Calculated properties

monoclinic HfO2, boron interstitial defect, net spin 1 μB at charge 0 and 0 μB at charge -1
functional: HSE
remark: one charge is never the lowest (negative U); one vibration describes it poorly; such barriers missed their lab check, and real ones can be far lower
classical activation energy for electron capture at charge 0, from the CC diagram: 0.03 eV
Marcus-theory energy barrier to electron capture, initial charge 0: 0.03 eV

β-Si3N4 (P63/m), interstitial Si, net spin 1 μB at charge +3 and 0 μB at charge +2, in a metastable form at charge +2
functional: HSE
remark: such barriers missed their lab check, and real ones can be far lower
classical thermal barrier for hole capture from the 1D configuration-coordinate model, starting charge state +2: 0.17 eV
Eb (Marcus), hole capture, q = +2: 0.17 eV